Simulation summary

Q: What does GGA-PBEsol give for tetragonal GaIrLa2Sb (P4/mmm)?
A: The density of states within about 0.2 eV of the Fermi energy is 0.505 states/eV per atom, the G_VRH is 26.50 GPa, the polycrystalline Young's modulus (Hill) is 70.95 GPa, the elastic stiffness coefficient c11 is 113.4 GPa, the elastic stiffness coefficient c12 is 62.05 GPa and the elastic stiffness coefficient c13 is 25.88 GPa.

Q: What does Stillinger-Weber (force field) give for Cd3ZnS2Te2 (P3m1)?
A: The volume per atom is 27.8 Å3/atom.